First-principles data

compound  space group  case  theory  remark  calculated E_gap [eV]  lab value
ordered Ge₀.₁Si₀.₉  I4̄m2  -  PBEsol  -  0.40  -
V₂CSi  R3̄m  -  r2SCAN  -  0.00  -
TlAlO₂  Fd3̄m  -  HSE06@PBE  -  3.50  -
ordered W₀.₅Mo₀.₅Se₂  -  nanosheet, +1% in-plane biaxial strain  HSE06@PBE  -  1.82  -
HfVO₄  Cmmm  ε_biax = +1.5% in the (001) plane  PBEsol  -  0.00  -
GeSiO4  P21/c  -  PBE  -  2.65  -
AuGaSSe  Cm  ε_biax = -1% in the (001) plane  PBE+D3(BJ)  -  0.00  -
ordered Al₀.₅In₀.₅N  Cm  ε_biax = +0.75% in the (001) plane  HSE06  -  2.33  Al0.5In0.5N (alloy, wurtzite, P63mc): optical gap 2.56 eV (film, sputtered on sapphire, degenerate n-type 10^20-10^21 cm-3, Burstein-Moss shifted)
MgZnPI  P3m1  -  HSE06  -  1.73  -
FePt₂Ni  P4/mmm  ε_biax = +3% in the (110) plane  PBEsol  -  0.00  -
ordered Zr₀.₅Ti₀.₅VO₄  C222  -1% strain applied along the [100] axis  r2SCAN  -  0.00  -
ordered RuCo₂In₀.₅Al₀.₅  R3̄m  in the Fe₂Co₄InAl lattice  WC  -  0.00  -
ordered GaAs₀.₂₅Sb₀.₇₅  P4̄m2  -  r2SCAN  doubtful: so small a gap may close between the k-points  0.08  GaAs0.25Sb0.75 (alloy, F-43m): band gap 0.68 eV (polycrystal, 300 K, optical)
ordered TiTa₀.₅Nb₀.₅W₂  P2/m  +1.5% strain applied along the [100] axis  SCAN  -  0.00  -
Ge2BiSb3Te8  Cm  at 1.5 GPa  HSE03  -  0.00  -
ordered HfSiSe₀.₅S₀.₅  P4mm  +1.5% strain applied along the [001] axis  PBEsol  -  0.00  -